Within HSE, NiAlH6 (R-3) is found to have a theoretical E_g of 0.00 eV. YCuW2O8 (P-1) was studied in GW (G0W0 from HSE06), where its theoretical E_g equals 2.65 eV. SrGeV2O8 (P-3) was studied in HSE, where its theoretical E_g equals 4.81 eV. Mg3HfZr2Ir3In3 (Imm2) was studied in rSCAN, where its theoretical E_g equals 0.89 eV. Within HSE, In2Al3As5 (I-4m2) (at p = 4 GPa) is found to have a theoretical E_g of 1.97 eV. CoPdAg2In (P3m1) (under biaxial strain of +2.4% in the (0001) plane) was studied in HSE, where its theoretical E_g equals 0.00 eV. Zr2CB (P4mm) was studied in HSE, where its theoretical E_g equals 0.00 eV. Within WC, RuPt5 (Cmmm) is found to have a theoretical E_g of 0.00 eV. Within HSE, ScFe4Au (F-43m) is found to have a theoretical E_g of 0.00 eV. Within GGA-PBEsol, bct Si (I4/mmm) (remark: doubtful: the gap is so narrow that the bands may be crossed or inverted) is found to have a theoretical E_g of 0.14 eV. When Si (phase not stated) is measured, the band gap is 1.12 eV (near room temperature). MgC2 (P4_2/mnm) (under biaxial strain of +1% in the (001) plane) was studied in HSE, where its theoretical E_g equals 3.82 eV. CaAgCuSi2 (I-4m2) (at p = 4.5 GPa) was studied in r²SCAN+SOC, where its theoretical E_g equals 0.00 eV.